Simulation summary

Zr<sub>4</sub>Au<sub>2</sub>C<sub>3</sub>(001) surface (P4/mmm, #123) by DFT-r2SCAN -> surface formation energy 0.9 J m-2
KIrPtSi<sub>2</sub>(001) surface (I-4m2, #119) by DFT-r2SCAN -> surface formation energy 0.4 J m-2
Cu3BS3 (Pnma), (110) surface by r2SCAN+rVV10 -> surface formation energy 0.6 J m-2
SiPCl(0001) surface (R3m, #160) by r2SCAN+rVV10 -> surface formation energy 0.1 J m-2
potassium nitrate(100) surface (Pmmn, #59) by r2SCAN+rVV10 -> surface formation energy 0.2 J m-2
NiPtP6 (C2/m), (100) surface by DFT-r2SCAN -> surface formation energy 0.8 J m-2
Ga<sub>4</sub>SnSb<sub>2</sub>Te(103) surface (I-42m, #121) by r2SCAN+rVV10 -> surface formation energy 0.7 J m-2
Pb2AlNbO6 (Fm-3m), (11-26) surface by DFT-r2SCAN -> surface formation energy 0.9 J m-2
MoIrPt7 (Fmm2), (011) surface by DFT (LDA) -> surface formation energy 2.6 J m-2
thallium metaphosphate(100) surface (P2<sub>1</sub>/c, #14) by DFT-r2SCAN -> surface formation energy 0.2 J m-2
Li13Zn11N12 (P3m1), (20-21) surface by DFT-r2SCAN -> surface formation energy 0.9 J m-2
FeCoAl<sub>2</sub>(310) surface (I4/mmm, #139) by DFT-r2SCAN -> surface formation energy 2.5 J m-2